Relaxed structures from a DFT study of these cases:
- a Si vacancy with added H near the interface of SiO2 on Si(001) (model 2)
- a Si vacancy near the interface of SiO2 on Si(001) (model 2)

They can include metastable forms and reference structures, such as a clean host or a free molecule. Learned potentials proposed many of the starting structures, and made any amorphous part.

A periodic cell (H6O84Si166, charge -1, net moment 1 μB), relaxed in r2SCAN:
256
Lattice="12.1738 0 0 0 12.1738 0 0.0833 -0.0539 29.9199" pbc="T T T"
H 12.072 8.162 0.067
Si 9.022 6.924 0.216
Si 7.001 10.725 0.556
Si 4.071 5.222 0.663
O 7.806 7.908 0.673
Si 0.888 0.401 0.85
O 8.557 5.548 0.932
H 3.48 1.211 1.121
Si 10.021 2.995 1.117
O 3.813 6.77 1.058
Si 11.114 7.737 1.104
Si 4.866 1.734 1.227
Si 12.159 4.081 1.236
O 1.999 11.407 1.15
Si 10.868 11.63 1.288
O 2.938 9.079 1.884
Si 7.273 8.818 1.954
Si 6.103 0.03 2.226
Si 1.086 2.322 2.329
Si 8.688 4.577 2.25
Si 4.696 3.737 2.373
Si 3.492 7.628 2.415
Si 9.87 1.136 2.505
Si 12.006 6.053 2.478
Si 10.942 9.635 2.483
Si 2.466 10.543 2.461
Si 5.536 7.979 3.514
Si 6.689 4.252 3.555
Si 8.98 9.171 3.641
Si 4.304 11.475 3.626
Si 7.877 0.645 3.657
Si 2.917 2.992 3.696
Si 1.747 6.663 3.714
Si 10.222 5.45 3.838
Si 0.588 10.208 3.838
Si 11.593 1.802 3.901
Si 6.076 6.109 4.914
Si 3.628 1.144 4.99
Si 7.25 2.456 5.019
Si 4.886 9.692 5.028
Si 8.437 10.978 5.04
Si 2.34 4.825 5.063
Si 9.585 7.337 5.069
Si 12.171 12.09 5.146
Si 10.913 3.647 5.18
Si 1.169 8.417 5.18
Si 4.234 5.464 6.325
Si 1.842 0.55 6.434
Si 5.426 1.8 6.384
Si 7.799 6.692 6.429
Si 3.046 9.081 6.416
Si 6.647 10.338 6.424
Si 10.284 11.528 6.425
Si 9.053 3.026 6.452
Si 0.565 4.261 6.5
Si 11.449 7.879 6.452
Si 4.818 3.642 7.735
Si 9.686 1.185 7.783
Si 1.197 2.389 7.786
Si 8.437 4.865 7.795
Si 12.09 6.08 7.834
Si 3.617 7.26 7.758
Si 7.222 8.519 7.801
Si 10.884 9.718 7.805
Si 2.422 10.905 7.791
Si 6.022 12.144 7.777
Si 7.861 0.565 9.118
Si 11.535 1.777 9.141
Si 3.006 3.026 9.141
Si 6.613 4.241 9.149
Si 1.777 6.706 9.143
Si 0.568 10.325 9.14
Si 10.267 5.457 9.173
Si 5.391 7.909 9.151
Si 9.058 9.112 9.156
Si 4.21 11.526 9.174
Si 3.605 1.187 10.519
Si 7.216 2.367 10.466
Si 10.903 3.605 10.487
Si 2.383 4.868 10.482
Si 6.007 6.097 10.495
Si 9.68 7.307 10.52
Si 1.165 8.526 10.531
Si 8.475 10.946 10.516
Si 12.152 12.135 10.533
Si 4.758 9.696 10.565
Si 9.05 2.948 11.787
Si 0.55 4.275 11.83
Si 7.831 6.728 11.835
Si 6.614 10.372 11.832
Si 1.811 0.559 11.919
Si 5.418 1.785 11.889
Si 4.196 5.474 11.867
Si 11.505 7.933 11.887
Si 10.325 11.518 11.898
Si 2.936 9.068 11.991
Si 8.376 4.794 13.038
Si 9.68 1.172 13.221
Si 1.232 2.473 13.17
Si 4.835 3.652 13.202
Si 12.08 6.09 13.206
Si 7.243 8.601 13.181
Si 3.508 7.173 13.349
Si 10.937 9.729 13.341
Si 5.98 12.123 13.279
Si 2.387 10.919 13.389
Si 10.139 5.422 14.358
Si 11.558 1.902 14.461
Si 3.045 3.076 14.546
Si 6.665 4.269 14.531
Si 5.435 7.926 14.5
Si 7.834 0.534 14.586
Si 9.034 9.203 14.64
Si 1.652 6.484 14.774
Si 0.56 10.357 14.815
Si 4.239 11.48 14.788
Si 9.224 7.113 15.694
Si 7.389 2.453 15.839
Si 10.981 3.771 15.784
Si 6.264 6.203 15.812
Si 3.661 1.312 15.943
Si 12.144 0.223 15.977
Si 1.23 8.42 16.102
Si 4.911 9.547 16.143
Si 8.495 11.018 16.131
O 7.787 6.667 16.375
Si 0.702 5.02 16.555
Si 4.168 6.037 16.789
O 10.313 7.265 16.89
Si 9.37 2.65 17.141
Si 10.117 0.316 17.199
Si 5.557 1.982 17.201
Si 1.728 1.179 17.261
Si 11.88 7.088 17.324
Si 3.308 8.191 17.308
Si 6.835 9.954 17.545
O 5.311 3.339 18.053
Si 1.46 3.418 18.151
O 5.943 0.836 18.288
H 2.028 0.275 18.396
Si 4.29 4.516 18.509
O 9.069 3.376 18.604
O 10.665 9.962 18.671
O 2.866 3.8 18.884
O 11.691 7.462 18.912
O 3.042 8.45 18.927
Si 6.016 11.569 19.005
Si 10.683 11.505 19.218
O 0.327 3.473 19.343
Si 7.51 8.454 19.39
O 6.536 7.147 19.547
O 9.096 8.026 19.495
Si 10.628 8.557 19.479
O 4.548 11.201 19.601
O 4.92 5.056 19.909
O 12.148 11.834 19.855
Si 8.978 3.095 20.192
O 6.967 11.666 20.317
O 9.605 11.708 20.424
O 8.109 1.773 20.464
Si 3.036 8.266 20.532
Si 5.531 6.382 20.578
H 7.244 9.264 20.596
O 2.452 0.012 20.779
O 10.443 2.772 20.78
Si 12.023 3.063 20.829
Si 8.239 0.237 20.949
O 11.271 8.951 20.916
O 8.331 4.343 20.999
O 4.284 7.337 21.003
O 1.594 7.726 21.049
Si 3.705 11.19 20.972
Si 0.881 0.181 21.092
O 0.612 1.745 21.343
O 3.18 9.699 21.256
Si 0.183 8.097 21.761
O 0.098 4.203 21.93
O 6.379 5.885 21.879
O 11.571 6.721 22.044
O 4.601 11.613 22.246
Si 7.394 4.69 22.282
H 8.203 0.141 22.411
O 0.576 11.534 22.437
O 6.631 3.325 22.727
Si 11.972 5.434 22.905
O 0.418 8.973 23.106
O 8.261 5.156 23.578
Si 0.102 10.493 23.555
O 4.985 1.531 23.707
O 1.137 5.799 23.715
Si 4.63 -0.034 23.763
O 10.697 10.771 23.798
O 10.832 5.193 24.008
Si 6.12 2.596 24.075
O 3.185 11.937 24.459
Si 9.431 4.737 24.619
O 5.73 11.38 24.656
O 9.541 3.128 24.772
O 8.213 10.591 24.789
O 7.313 1.811 24.855
O 5.588 6.322 24.933
O 0.925 10.728 24.94
O 5.472 3.713 25.037
O 3.214 5.191 25.005
O 6.314 8.85 24.95
Si 9.723 11.073 25.047
Si 1.63 5.382 25.178
O 9.642 0.506 25.297
Si 6.734 10.354 25.364
Si 8.808 1.881 25.481
Si 4.726 5.06 25.473
Si 2.393 11.055 25.544
O 0.948 3.954 25.588
Si 6.018 7.567 25.866
O 3.24 9.718 25.9
O 9.193 5.439 26.069
O 1.263 6.582 26.212
O 10.314 10.155 26.236
O 2.901 2.508 26.552
O 7.339 7.204 26.726
O 0.444 1.54 26.825
Si 1.351 2.908 26.764
O 4.808 7.886 26.89
O 6.674 10.493 26.998
O 2.208 11.809 26.965
O 8.72 2.215 27.058
O 4.729 5.122 27.091
H 3.587 2.595 27.222
Si 8.256 5.992 27.271
Si 3.698 8.981 27.278
O 12.009 8.479 27.505
Si 1.077 7.402 27.599
Si 11.133 9.859 27.583
Si 0.902 0.233 27.703
O 7.292 4.775 27.765
O 2.411 8.266 27.942
O 12.031 11.184 27.859
O 5.418 2.883 28.086
O 1.083 3.69 28.138
Si 5.752 4.477 28.146
O 5.496 0.261 28.267
O 4.408 10.02 28.314
Si 5.824 10.832 28.365
O 9.264 0.135 28.513
O 9.116 6.568 28.525
Si 8.843 1.7 28.567
O 0.894 6.264 28.754
O 10.006 9.778 28.772
Si 5.837 1.641 29.057
O 1.218 0.763 29.204
O 7.427 1.786 29.337
Si 1.272 4.765 29.309
O 9.842 2.635 29.424
O 5.452 5.107 29.597
Si 9.374 11.073 29.599
O 2.848 4.683 29.746

A periodic cell (H6O84Si166), relaxed in r2SCAN:
256
Lattice="12.1738 0 0 0 12.1738 0 0.0833 -0.0539 29.9199" pbc="T T T"
H 12.082 8.165 0.071
Si 9.026 6.925 0.219
Si 7.01 10.726 0.553
Si 4.079 5.227 0.663
O 7.813 7.912 0.68
Si 0.896 0.405 0.854
O 8.563 5.553 0.947
H 3.487 1.213 1.142
Si 10.024 3 1.118
O 3.833 6.776 1.065
Si 11.12 7.742 1.103
Si 4.875 1.734 1.232
Si 12.162 4.085 1.236
O 2.008 11.413 1.154
Si 10.876 11.634 1.293
O 2.95 9.085 1.891
Si 7.283 8.825 1.957
Si 6.115 0.032 2.226
Si 1.093 2.329 2.33
Si 8.697 4.583 2.262
Si 4.707 3.742 2.373
Si 3.504 7.633 2.418
Si 9.88 1.142 2.507
Si 12.013 6.058 2.478
Si 10.951 9.638 2.486
Si 2.476 10.549 2.463
Si 5.546 7.986 3.52
Si 6.697 4.257 3.562
Si 8.99 9.178 3.646
Si 4.315 11.481 3.626
Si 7.888 0.65 3.66
Si 2.927 2.999 3.694
Si 1.755 6.669 3.714
Si 10.235 5.461 3.847
Si 0.597 10.214 3.839
Si 11.602 1.811 3.903
Si 6.087 6.116 4.919
Si 3.639 1.151 4.988
Si 7.261 2.46 5.024
Si 4.893 9.7 5.03
Si 8.449 10.985 5.045
Si 2.351 4.833 5.062
Si 9.598 7.35 5.08
Si 12.181 12.099 5.145
Si 10.924 3.655 5.185
Si 1.179 8.424 5.18
Si 4.244 5.473 6.327
Si 1.854 0.558 6.431
Si 5.434 1.805 6.385
Si 7.81 6.7 6.436
Si 3.053 9.088 6.417
Si 6.653 10.348 6.424
Si 10.297 11.538 6.427
Si 9.064 3.033 6.456
Si 0.578 4.271 6.502
Si 11.464 7.898 6.464
Si 4.827 3.648 7.734
Si 9.7 1.192 7.786
Si 1.211 2.395 7.782
Si 8.448 4.871 7.802
Si 12.102 6.091 7.835
Si 3.625 7.269 7.759
Si 7.229 8.532 7.799
Si 10.905 9.743 7.823
Si 2.43 10.914 7.792
Si 6.026 12.15 7.783
Si 7.87 0.571 9.116
Si 11.555 1.782 9.14
Si 3.016 3.034 9.141
Si 1.785 6.72 9.144
Si 5.397 7.921 9.15
Si 9.065 9.132 9.149
Si 6.619 4.247 9.151
Si 10.282 5.464 9.176
Si 0.591 10.36 9.17
Si 4.211 11.529 9.18
Si 3.609 1.195 10.521
Si 7.229 2.371 10.464
Si 10.925 3.604 10.482
Si 2.388 4.877 10.478
Si 6.009 6.109 10.49
Si 9.682 7.324 10.501
Si 1.174 8.538 10.54
Si 8.487 10.961 10.518
Si 12.177 0.005 10.58
Si 4.765 9.701 10.573
Si 9.075 2.943 11.772
Si 0.566 4.282 11.836
Si 7.839 6.74 11.817
Si 6.626 10.38 11.833
Si 5.431 1.761 11.877
Si 4.197 5.482 11.86
Si 11.491 7.966 11.871
Si 10.331 11.538 11.909
Si 1.847 0.626 11.986
Si 2.939 9.084 12.008
Si 8.411 4.802 12.992
Si 9.695 1.19 13.233
Si 4.875 3.649 13.161
Si 12.025 6.101 13.157
Si 7.255 8.604 13.172
Si 1.288 2.574 13.278
Si 10.926 9.743 13.346
Si 5.994 12.118 13.295
Si 3.481 7.165 13.355
Si 2.39 10.94 13.411
Si 10.126 5.431 14.36
Si 11.574 1.93 14.482
Si 6.715 4.239 14.457
Si 5.431 7.936 14.47
Si 7.845 0.541 14.603
Si 3.187 3.194 14.663
Si 1.539 6.526 14.722
Si 9.027 9.209 14.654
Si 0.544 10.389 14.815
Si 4.244 11.479 14.808
Si 6.264 6.162 15.702
Si 9.19 7.109 15.697
Si 7.395 2.472 15.838
Si 10.963 3.789 15.796
Si 12.132 0.239 15.992
Si 3.688 1.322 15.997
Si 1.148 8.427 16.082
Si 8.487 11.017 16.149
Si 4.909 9.507 16.159
O 7.738 6.643 16.348
Si 0.673 5.055 16.567
Si 4.166 5.854 16.722
O 10.249 7.235 16.923
Si 10.107 0.323 17.221
Si 5.602 1.964 17.236
Si 9.362 2.659 17.159
Si 3.24 8.088 17.218
Si 1.716 1.193 17.268
Si 11.823 7.093 17.339
Si 6.834 9.923 17.564
O 6.106 0.801 18.246
O 5.314 3.26 18.173
Si 1.423 3.423 18.156
H 2.02 0.309 18.416
Si 4.275 4.44 18.549
O 9.041 3.377 18.614
O 10.642 9.975 18.693
O 2.831 3.779 18.904
O 11.668 7.479 18.92
O 3.059 8.212 18.856
Si 6.051 11.559 19.017
Si 10.679 11.518 19.245
O 0.281 3.481 19.329
Si 7.498 8.436 19.412
O 6.519 7.125 19.526
O 9.087 8.034 19.538
Si 10.617 8.575 19.511
O 4.545 11.303 19.562
O 4.856 5.101 19.902
O 12.15 11.849 19.861
Si 8.954 3.091 20.205
O 6.979 11.635 20.342
O 8.083 1.768 20.473
Si 3.022 8.219 20.481
O 9.61 11.727 20.453
Si 5.519 6.393 20.592
H 7.192 9.233 20.616
O 2.449 0.058 20.78
O 10.42 2.76 20.781
Si 11.994 3.077 20.829
O 11.289 8.973 20.928
Si 3.685 11.209 20.924
Si 8.235 0.239 20.978
O 8.317 4.347 21.002
O 4.297 7.373 21.03
O 1.589 7.7 21.035
Si 0.878 0.207 21.103
O 3.12 9.715 21.056
O 0.602 1.772 21.34
Si 0.196 8.108 21.774
O 0.066 4.237 21.902
O 6.366 5.876 21.876
O 11.559 6.752 22.071
O 4.565 11.523 22.237
Si 7.388 4.688 22.294
H 8.195 0.153 22.439
O 0.579 11.561 22.446
O 6.631 3.321 22.727
Si 11.957 5.448 22.911
O 0.466 8.999 23.098
O 5.009 1.484 23.637
O 8.254 5.165 23.582
Si 0.115 10.51 23.563
O 1.13 5.793 23.711
Si 4.633 12.1 23.741
O 10.706 10.762 23.799
O 10.821 5.188 24.01
Si 6.108 2.57 24.062
O 3.198 11.935 24.463
Si 9.421 4.734 24.625
O 5.739 11.345 24.627
O 9.521 3.123 24.763
O 8.222 10.568 24.782
O 7.299 1.799 24.858
O 5.6 6.286 24.931
O 6.323 8.822 24.946
O 0.931 10.748 24.949
O 5.426 3.672 25.015
O 3.206 5.199 25.004
Si 9.725 11.066 25.046
Si 1.622 5.383 25.179
O 9.632 0.5 25.284
Si 6.74 10.328 25.354
Si 8.797 1.873 25.479
Si 4.717 5.035 25.468
O 0.936 3.958 25.59
Si 2.403 11.063 25.555
Si 6.016 7.54 25.862
O 3.239 9.721 25.906
O 9.19 5.431 26.075
O 1.252 6.586 26.207
O 10.32 10.162 26.242
O 2.902 2.529 26.518
O 7.328 7.186 26.739
O 0.444 1.541 26.831
Si 1.35 2.909 26.76
O 4.794 7.865 26.869
O 6.673 10.485 26.986
O 2.221 11.823 26.972
O 8.72 2.208 27.055
O 4.732 5.099 27.085
H 3.574 2.532 27.207
Si 8.253 5.979 27.281
Si 3.699 8.968 27.274
O 12.008 8.478 27.508
Si 1.074 7.401 27.597
Si 11.139 9.861 27.587
Si 0.907 0.236 27.709
O 7.296 4.756 27.771
O 2.411 8.259 27.941
O 12.045 11.18 27.866
O 5.419 2.867 28.089
O 1.101 3.685 28.141
Si 5.753 4.461 28.145
O 5.492 0.246 28.271
O 4.42 9.995 28.314
Si 5.828 10.819 28.359
O 9.282 0.138 28.517
O 9.114 6.56 28.532
Si 8.846 1.699 28.567
O 0.89 6.26 28.751
O 10.014 9.78 28.779
Si 5.839 1.626 29.057
O 1.222 0.769 29.21
O 7.429 1.767 29.338
Si 1.276 4.766 29.307
O 9.834 2.644 29.427
O 5.452 5.101 29.592
Si 9.383 11.077 29.602
O 2.848 4.693 29.76

A periodic cell (H6O84Si166, charge +1, net moment 1 μB), relaxed in r2SCAN:
256
Lattice="12.1738 0 0 0 12.1738 0 0.0833 -0.0539 29.9199" pbc="T T T"
H 12.082 8.169 0.073
Si 9.023 6.937 0.218
Si 7.002 10.735 0.551
Si 4.072 5.232 0.661
O 7.808 7.922 0.677
Si 0.888 0.409 0.845
O 8.555 5.565 0.945
H 3.478 1.217 1.138
Si 10.022 3.005 1.113
O 3.817 6.78 1.063
Si 11.116 7.747 1.101
Si 4.865 1.742 1.226
Si 12.16 4.09 1.23
O 1.999 11.418 1.155
Si 10.869 11.64 1.286
O 2.934 9.087 1.894
Si 7.272 8.832 1.95
Si 6.105 0.039 2.222
Si 8.687 4.584 2.25
Si 1.084 2.331 2.324
Si 4.694 3.746 2.372
Si 3.491 7.635 2.415
Si 9.871 1.145 2.502
Si 12.003 6.06 2.474
Si 10.943 9.644 2.48
Si 2.466 10.553 2.461
Si 5.536 7.988 3.512
Si 6.687 4.257 3.552
Si 8.981 9.179 3.637
Si 4.308 11.484 3.622
Si 7.878 0.653 3.653
Si 2.914 2.999 3.69
Si 1.744 6.669 3.71
Si 10.224 5.457 3.838
Si 0.585 10.217 3.837
Si 11.594 1.81 3.897
Si 6.074 6.116 4.907
Si 3.625 1.151 4.983
Si 7.248 2.461 5.014
Si 4.885 9.699 5.024
Si 8.438 10.985 5.035
Si 2.338 4.832 5.057
Si 9.584 7.347 5.065
Si 12.167 12.098 5.143
Si 10.912 3.652 5.176
Si 1.168 8.424 5.174
Si 4.233 5.471 6.316
Si 1.841 0.556 6.426
Si 5.424 1.803 6.376
Si 9.05 3.032 6.445
Si 7.795 6.699 6.422
Si 11.45 7.888 6.447
Si 3.046 9.087 6.408
Si 6.647 10.344 6.418
Si 10.28 11.533 6.423
Si 0.562 4.268 6.495
Si 4.816 3.646 7.723
Si 3.617 7.266 7.749
Si 9.676 1.191 7.778
Si 1.191 2.392 7.776
Si 8.432 4.871 7.784
Si 12.085 6.087 7.827
Si 7.222 8.526 7.794
Si 10.884 9.726 7.806
Si 2.42 10.91 7.783
Si 6.018 12.148 7.772
Si 7.852 0.563 9.117
Si 11.529 1.78 9.129
Si 3.004 3.028 9.124
Si 6.609 4.247 9.138
Si 1.775 6.714 9.127
Si 5.389 7.917 9.141
Si 0.576 10.328 9.139
Si 10.258 5.466 9.162
Si 9.058 9.114 9.151
Si 4.208 11.521 9.168
Si 3.599 1.191 10.505
Si 7.216 2.379 10.46
Si 10.882 3.607 10.466
Si 2.379 4.87 10.458
Si 6.012 6.107 10.482
Si 9.675 7.309 10.518
Si 1.166 8.522 10.531
Si 8.475 10.948 10.511
Si 12.134 12.14 10.527
Si 4.76 9.695 10.567
Si 9.047 2.944 11.788
Si 0.537 4.286 11.787
Si 4.187 5.49 11.835
Si 7.827 6.731 11.836
Si 6.619 10.37 11.828
Si 1.822 0.529 11.902
Si 5.416 1.754 11.876
Si 11.502 7.939 11.881
Si 10.321 11.514 11.897
Si 2.936 9.063 11.993
Si 8.373 4.793 13.032
Si 1.146 2.464 13.124
Si 9.668 1.164 13.218
Si 4.864 3.689 13.17
Si 12.052 6.075 13.181
Si 7.255 8.608 13.185
Si 10.933 9.728 13.34
Si 5.992 12.118 13.283
Si 3.517 7.167 13.35
Si 2.378 10.908 13.396
Si 3.098 2.796 14.322
Si 10.133 5.408 14.359
Si 11.533 1.874 14.482
Si 6.681 4.249 14.546
Si 5.434 7.957 14.497
Si 7.84 0.524 14.596
Si 1.611 6.486 14.73
Si 9.041 9.209 14.651
Si 0.551 10.356 14.816
Si 4.245 11.462 14.767
Si 9.243 7.113 15.684
Si 10.989 3.768 15.786
Si 6.298 6.224 15.774
Si 7.415 2.442 15.854
Si 12.136 0.206 16
Si 3.662 1.283 15.98
Si 1.221 8.405 16.086
Si 8.5 11.017 16.148
Si 4.932 9.577 16.163
O 7.798 6.67 16.362
Si 0.719 4.996 16.577
O 10.336 7.223 16.878
Si 4.341 6.185 17.045
Si 10.117 0.306 17.23
Si 5.586 1.973 17.209
Si 9.391 2.65 17.174
Si 1.714 1.164 17.284
Si 11.892 7.077 17.34
Si 3.276 8.291 17.33
Si 6.849 9.959 17.57
O 5.313 3.345 18.027
Si 1.46 3.396 18.194
O 5.923 0.829 18.301
H 2.072 0.252 18.396
O 9.081 3.39 18.616
Si 4.316 4.476 18.603
O 10.643 9.947 18.684
O 2.877 3.788 18.902
O 11.694 7.458 18.913
O 3.015 8.501 18.941
Si 6.019 11.564 19.035
Si 10.684 11.486 19.248
O 0.333 3.466 19.371
Si 7.506 8.423 19.402
O 6.509 7.125 19.527
O 9.089 7.99 19.479
Si 10.618 8.54 19.496
O 4.555 11.182 19.614
O 12.16 11.815 19.844
O 4.966 4.997 19.983
Si 8.979 3.102 20.212
O 6.985 11.66 20.327
O 8.109 1.772 20.444
O 9.612 11.711 20.447
Si 5.543 6.371 20.615
Si 3.026 8.276 20.555
H 7.241 9.232 20.608
O 2.453 -0.012 20.762
O 10.443 2.765 20.788
Si 12.022 3.046 20.865
O 11.251 8.932 20.929
Si 8.247 0.247 20.97
O 8.328 4.35 21.007
O 4.262 7.305 20.965
O 1.581 7.747 21.047
Si 3.718 11.189 20.997
Si 0.886 0.153 21.1
O 0.612 1.717 21.342
O 3.22 9.69 21.294
Si 0.169 8.084 21.784
O 6.413 5.922 21.904
O 0.108 4.178 21.961
O 11.579 6.691 22.026
O 4.613 11.646 22.25
Si 7.408 4.701 22.31
H 8.206 0.17 22.431
O 0.584 11.491 22.427
O 6.624 3.346 22.732
Si 11.984 5.426 22.924
O 0.395 8.953 23.126
O 8.284 5.161 23.592
Si 0.097 10.481 23.574
O 4.983 1.55 23.719
O 1.151 5.812 23.713
Si 4.633 -0.015 23.78
O 10.698 10.781 23.802
O 10.846 5.201 24.026
Si 6.123 2.61 24.089
O 3.183 11.939 24.453
Si 9.449 4.74 24.643
O 5.735 11.395 24.661
O 7.326 1.819 24.843
O 9.557 3.131 24.784
O 8.214 10.603 24.788
O 5.595 6.333 24.938
O 0.932 10.724 24.944
O 3.225 5.199 25.001
O 6.315 8.863 24.951
O 5.491 3.728 25.054
Si 9.723 11.08 25.056
Si 1.643 5.393 25.181
O 9.649 0.513 25.306
Si 6.736 10.364 25.369
Si 8.814 1.887 25.487
Si 4.734 5.073 25.483
O 0.953 3.967 25.583
Si 2.4 11.059 25.55
Si 6.026 7.579 25.871
O 3.249 9.726 25.906
O 9.207 5.444 26.086
O 1.273 6.594 26.211
O 10.316 10.157 26.239
O 2.908 2.525 26.532
O 7.351 7.217 26.724
O 0.446 1.55 26.823
Si 1.356 2.916 26.757
O 4.819 7.897 26.899
O 6.677 10.504 27.002
O 2.211 11.82 26.965
O 8.707 2.221 27.062
O 4.73 5.137 27.101
H 3.584 2.572 27.215
Si 8.261 6.004 27.278
Si 3.705 8.987 27.284
O 12.015 8.486 27.509
Si 1.083 7.412 27.599
Si 11.138 9.864 27.585
Si 0.901 0.243 27.7
O 7.296 4.79 27.773
O 2.417 8.272 27.947
O 12.032 11.193 27.86
O 5.425 2.894 28.09
O 1.096 3.694 28.136
Si 5.756 4.489 28.15
O 5.493 0.271 28.271
O 4.409 10.029 28.321
Si 5.821 10.843 28.364
O 9.267 0.142 28.515
O 9.121 6.58 28.533
Si 8.84 1.706 28.569
O 0.895 6.271 28.754
O 10.012 9.783 28.778
Si 5.839 1.651 29.056
O 1.218 0.772 29.204
Si 1.277 4.773 29.3
O 7.429 1.785 29.35
O 9.841 2.642 29.425
O 5.456 5.112 29.606
Si 9.376 11.079 29.595
O 2.847 4.691 29.757
